Calculated properties

Calculations on SnMgSrCl₆ [P4₂nm] with r2SCAN+rVV10 yield an average net Bader charge per Sr atom of 1.64 e, an average net Bader charge per Mg atom of 1.75 e, an average net Bader charge per Sn atom of 1.38 e and an average net Bader charge per Cl atom of -0.79 e.
Calculations on Fe2Co5 [P-1] with r²SCAN yield a Co–Co nearest-neighbor distance of 2.43 angstrom and a first-neighbor distance r(Fe–Co) of 2.43 angstrom.
Calculations on InRh₄Sr₂Sb₃ [P-4m2] with r²SCAN yield a density of states at the Fermi energy of 0.60 per eV per atom.
With r²SCAN, we obtain for CuPt₂B₂ [I4/mmm] a CIELAB lightness L* of 78, an a* of -3, a color parameter b* of 0.00 and a metric chroma C*ab of 3.
Calculations on Zn₂BaGe₂ [I4/mmm] with r²SCAN yield a Ge–Ge nearest-neighbor distance of 2.59 angstrom, a first-neighbor distance r(Zn–Ge) of 2.63 angstrom and a first-neighbor distance r(Ba–Zn) of 3.46 angstrom.
Calculations on In₅Ag₂Ba [Immm] with r²SCAN yield an elastic constant C11 of 72.8 GPa, an elastic constant C12 of 35.9 GPa, an elastic constant C13 of 29.4 GPa, an elastic constant C22 of 102 GPa, an elastic constant C23 of 35.8 GPa and an elastic constant C33 of 80.5 GPa.
With r²SCAN, we obtain for ordered In₀.₅Ga₀.₅Sn₂ [Immm] a plasma frequency of 8.50 eV, an rms Fermi velocity ⟨v_F²⟩^(1/2) of 13.1 ×10⁵ m/s, a figure of merit ρ0λ of 9.26 ×10⁻¹⁶ Ω m², a minimum plasma frequency of 8.17 eV, an ωp,max of 8.80 eV and a ρλ along the most favorable axis of 8.95 ×10⁻¹⁶ Ω m².
With r²SCAN, we obtain for Li4ReO5 [P-1] a saturation magnetisation μ_0M_s of 0.13 T.